Crystal & Symmetry & Case & Theory & Remark & Result & observed \\
\hline
rhombohedral Li$_4$NI & R$\bar{3}$m, rhombohedral & - & PBE & - & calculated largest E$_g$ near the Fermi energy 1.749 eV; calculated energy gap between occupied and unoccupied states 1.749 eV & - \\
Mg2BiSb3O12 & Cmm2 & - & r²SCAN & - & calculated largest E$_g$ near the Fermi energy 1.157 eV; calculated energy gap between occupied and unoccupied states 1.157 eV & - \\
rock-salt lithium chloride & - & Pt$_\text{Li}$, substituted fraction x = 1/16 & LDA & - & calculated largest E$_g$ near the Fermi energy 1.729 eV; calculated energy gap between occupied and unoccupied states 0.399 eV & undoped LiCl (rock salt, Fm-3m): band gap = 9.4 eV (mostly low-temperature values) \\
copper tungsten sulfide (Cu$_2$WS$_4$) & - & As$_\text{S}$ in a sheet, doped with 12.5% arsenic & HSE03 & - & calculated largest E$_g$ near the Fermi energy 1.101 eV; calculated energy gap between occupied and unoccupied states 0.605 eV; cell spin magnetic moment 1 μ_B; maximum site-projected spin moment 0.257 μ_B & - \\
WMoTe4 & P-6m2 & Bi substituting for Te (next to 3 W), 1 in 16 & r2SCAN+rVV10 & - & calculated largest E$_g$ near the Fermi energy 0.674 eV; calculated energy gap between occupied and unoccupied states 0.000 eV & - \\
thortveitite-type YDS & - & In$_\text{Y}$, substituted fraction x = 1/8 & HSE06@PBE & - & calculated largest E$_g$ near the Fermi energy 5.899 eV; calculated energy gap between occupied and unoccupied states 5.899 eV & - \\
InGa3Al2N6 & P3m1 & - & PBEsol & - & calculated largest E$_g$ near the Fermi energy 1.150 eV; calculated energy gap between occupied and unoccupied states 1.150 eV & - \\
tetragonal ordered CdSe$_{0.5}$Te$_{0.5}$ & P$\bar{4}$m2, tetragonal & neutral Te$_\text{i}$, supercell of 32 atoms & HSE06@PBE & - & calculated largest E$_g$ near the Fermi energy 1.246 eV; calculated energy gap between occupied and unoccupied states 1.246 eV & - \\
orthorhombic Cs$_2$P$_3$ & Fmmm, orthorhombic & Sr$_\text{Cs}$ (10-fold site), doped with 25% strontium & PBEsol & doubtful: the moment doesn't fit the electron count, so bands are partly filled on this k-mesh & calculated largest E$_g$ near the Fermi energy 0.487 eV; calculated energy gap between occupied and unoccupied states 0.000 eV & - \\
monoclinic ordered Bi$_2$S$_{1.5}$Se$_{1.5}$ & Pm, monoclinic & - & r2SCAN+rVV10 & - & calculated largest E$_g$ near the Fermi energy 1.322 eV; calculated energy gap between occupied and unoccupied states 1.322 eV & - \\
Ga3AlP4 & Amm2 & Pb substituting for Ga (site 2 of 2), 1 in 12 & PBE+D3(BJ) & - & calculated largest E$_g$ near the Fermi energy 0.766 eV; calculated energy gap between occupied and unoccupied states 0.000 eV & - \\
tetragonal ordered Hf$_{0.25}$Zr$_{0.5}$Ti$_{0.25}$O$_2$ & I$\bar{4}$, tetragonal & Bi$_\text{Hf}$, substituted fraction x = 1/4 & r2SCANh & - & calculated largest E$_g$ near the Fermi energy 2.513 eV; calculated energy gap between occupied and unoccupied states 1.088 eV; cell spin magnetic moment 1 μ_B; maximum site-projected spin moment 0.148 μ_B & - \\
Sc2Y3AlN6 & P2/m & - & HSE06 & - & calculated largest E$_g$ near the Fermi energy 1.214 eV; calculated energy gap between occupied and unoccupied states 1.214 eV & - \\
Cu2InGaO4 & C2/m & - & r2SCANh & - & calculated largest E$_g$ near the Fermi energy 1.620 eV; calculated energy gap between occupied and unoccupied states 1.620 eV & - \\
monoclinic ordered Ge$_{0.2}$Si$_{0.8}$ & Cm, monoclinic & neutral Cu$_\text{i}$, supercell of 30 atoms & TPSS & - & calculated largest E$_g$ near the Fermi energy 0.378 eV; calculated energy gap between occupied and unoccupied states 0.000 eV & Ge0.2Si0.8 (alloy, amorphous): optical gap = 1.62 eV (film, hydrogenated (a-Si1-xGex:H), glow discharge) \\
cubic magnesium difluoride (MgF$_2$) & Pa$\bar{3}$, cubic & - & HSE06@PBE & - & calculated largest E$_g$ near the Fermi energy 9.309 eV; calculated energy gap between occupied and unoccupied states 9.309 eV & MgF2 (P42/mnm): optical gap = 11.8 eV (single crystal, approximate one-photon absorption edge) \\
tantalum(IV) sulfide (TaS$_2$) & - & neutral V$_\text{S}$ in a sheet, supercell of 36 atoms at an in-plane biaxial strain of +4% & HSE06 & doubtful: the k-mesh, or the interpolation on it, may be too coarse & calculated largest E$_g$ near the Fermi energy 0.348 eV; calculated energy gap between occupied and unoccupied states 0.348 eV; cell spin magnetic moment 4 μ_B; maximum site-projected spin moment 0.397 μ_B & - \\
monoclinic ordered Ba$_{0.5}$Sr$_{0.5}$TiO$_3$ & Pm, monoclinic & - & PBEsol+U & - & calculated largest E$_g$ near the Fermi energy 2.266 eV; calculated energy gap between occupied and unoccupied states 2.266 eV & Ba0.5Sr0.5TiO3 (alloy, Pm-3m): optical gap = 3.96 eV (film) \\
orthorhombic Na$_6$AuCuO$_4$ & Cmmm, orthorhombic & - & HSE06+D4 & - & calculated largest E$_g$ near the Fermi energy 2.967 eV; calculated energy gap between occupied and unoccupied states 2.967 eV & - \\
LuGaAl2O6 & R3 & - & LDA & - & calculated largest E$_g$ near the Fermi energy 4.229 eV; calculated energy gap between occupied and unoccupied states 4.229 eV & - \\
MgZnO2 & R-3m & Cl substituting for O, 1 in 14 & PBE+D4 & - & calculated largest E$_g$ near the Fermi energy 2.357 eV; calculated energy gap between occupied and unoccupied states 0.000 eV & Mg0.5Zn0.5O (alloy): band gap = 4.5 eV (film) \\
orthorhombic HfSnGe$_2$O$_8$ & Cmm2, orthorhombic & - & HSE06 & - & calculated largest E$_g$ near the Fermi energy 3.693 eV; calculated energy gap between occupied and unoccupied states 3.693 eV & - \\
trigonal Mg$_3$SSe$_2$ & P$\bar{3}$m1, trigonal & - & PBE0 & - & calculated largest E$_g$ near the Fermi energy 3.511 eV; calculated energy gap between occupied and unoccupied states 3.511 eV & - \\
InGaAlP3 & P3m1 & Sn substituting for In, 1 in 4 & r2SCAN+D3(BJ) & - & calculated largest E$_g$ near the Fermi energy 1.512 eV; calculated energy gap between occupied and unoccupied states 0.000 eV & - \\